DFT results

## Hg3Ga3SbAs2Te3 (Cm)
mBEEF results
remark: doubtful: it includes the strain energy of another functional's geometry
ΔH_mix relative to HgGaSbTe (R3m) and HgGaAsTe (R3m): 0.294 meV/atom

## Hg3Ga3Sb2AsTe3 (Cm)
HISS+SOC results
remark: doubtful: it includes the strain energy of another functional's geometry
ΔH_mix relative to HgGaSbTe (R3m) and HgGaAsTe (R3m): -1.453 meV/atom